[r2SCAN+rVV10] zero-bias MIM junction of FE Hf0.5Zr0.5O2(001) (Pca2_1) with W(110) on both sides, 8 cation planes thick, ordered alloy, bcc W strained to fit the film, abrupt single-domain model, polarization counted from cubic fluorite, with Ti in place of the metal of the electrode's first plane at its top interface, polarized toward the top interface, at the interface that the polarization points away from (remark: not checked against measurements): areal density of O(film)–W(electrode) contacts = 18.9 per nm², shortest O(film)–W(electrode) distance = 2.08 Å, average O–W contact length (O in the film, W in the electrode) = 2.19 Å, areal density of Zr(film)–W(electrode) contacts = 13.9 per nm², shortest Zr(film)–W(electrode) distance = 2.91 Å, average Zr–W contact length (Zr in the film, W in the electrode) = 3.37 Å